Calculations on ZrHfSe2Te2 in P2/m (+3% uniaxial strain along [100]) with r2SCAN+rVV10 yield a longest Zr bond length in the first coordination shell of 2.904 Å and a strain averaged over the two transverse directions of -0.206 %.

Calculations on Ge2 Mg2 S3 Te1 in No. 8 with GAM (remark: doubtful: it includes the strain energy of another functional's geometry) yield an enthalpy of formation of -0.33 eV per atom.

With rev-vdW-DF2, we obtain for Ga1 Se2 Ta2 in No. 166 (+0.75% isotropic strain within the (0001) plane) a N(E) within ~0.2 eV of EF of 0.453 states/eV per atom, a strain energy per atom of 1.130 meV atom⁻¹ and a mean biaxial stress (tension positive) of 1.252 GPa.

Calculations on S4 Se1 Zr1 in No. 10 with rev-vdW-DF2 yield a G_VRH of 23.52 GPa, a Young's modulus (Voigt–Reuss–Hill average) of 57.86 GPa and a Poisson's ratio (Hill) of 0.230.

With DFT (PBEsol), we obtain for Co1 Ge1 Ni2 in No. 216 a N(E) within ~0.2 eV of EF of 1.139 states/eV per atom and a ⟨vF⟩ of 1.961 10⁵ m/s.

Calculations on YScGa2N4 in R3m (on the lattice of YScIn2N4) with hybrid DFT (HSE06) (remark: doubtful: a control may not isolate what it is meant to, or may not be quite as described) yield a calculated min. direct gap of 1.897 eV.

Calculations on Hf2Ti2MoIr3 in I-4m2 with DFT (r2SCAN) yield a mean atomic volume of 16.2 Å^3/atom.

With DFT (r2SCAN), we obtain for Ga3 In2 P4 Sb1 in No. 160 (-1.5% uniaxial strain parallel to [11-20]) a mean atomic volume of 23.9 Å^3/atom.